Calculated properties

TaNbC2 (R-3m), (10-14) surface by r2SCAN+rVV10 => E_surf 1.96 J m⁻²
scheelite-type yttrium vanadate, (001) slab by r2SCAN+rVV10 => E_surf 1.04 J m⁻²
O5 Sc2 Sn1 (Cmcm, #63), (100) slab by DFT (r2SCAN) => E_surf 1.04 J m⁻²
O1 Pb2 Zr6 (P4/mnc, #128), (201) slab by DFT (r2SCAN) => E_surf 1.36 J m⁻²
C16 Sr1 Ta8 Ti7 (P-1, #2), (132) slab by DFT-PBEsol => E_surf 1.43 J m⁻²
Ga2 Ir1 (Fm-3m, #225), (111) slab by DFT (r2SCAN) => E_surf 1.02 J m⁻²
Al2 Ce1 Ge2 (P-3m1, #164), (20-21) slab by r2SCAN+rVV10 => E_surf 1.13 J m⁻²
Pt4 Rb1 Si4 (I4/m, #87), (130) slab by DFT (r2SCAN) => E_surf 0.98 J m⁻²
Hf1 I6 Li2 (R-3, #148), (11-29) slab by r2SCAN+D4 => E_surf 0.15 J m⁻²
Ta2 W5 (R-3m, #166), (11-20) slab by DFT (r2SCAN) => E_surf 3.36 J m⁻²
Bi2 Ca1 O4 (C2/m, #12), (001) slab by r2SCAN+rVV10 => E_surf 0.39 J m⁻²
MgHgO2 (R-3m), (01-12) surface by DFT (r2SCAN) => E_surf 0.51 J m⁻²
LaMg6Zn4 (P-6m2), (20-21) surface by DFT (r2SCAN) => E_surf 0.97 J m⁻²
Cu1 Pd1 Sc2 (P4/mmm, #123), (103) slab by DFT (r2SCAN) => E_surf 1.51 J m⁻²
fluorite-type iron disilicide, (331) slab by DFT (r2SCAN) (remark: perhaps lowered by a distortion) => E_surf 1.61 J m⁻²
Ca1 La8 O24 Sc7 (P-1, #2), (201) slab by DFT-PBEsol => E_surf 0.97 J m⁻²